compound; space group; functional; nearest-neighbor distance averaged over Ga atoms [angstrom]; nearest-neighbor distance averaged over Al atoms [angstrom]
Al2Ga2NAs3; C2; PBE; 2.072; 1.932